Crystal, Symmetry, System, Theory, Frequency of the lowest Γ-point optical mode (negative values denote imaginary frequencies) [cm^-1]
SiGeO4, "P1, triclinic", at 6 gigapascals, PBEsol, 88.16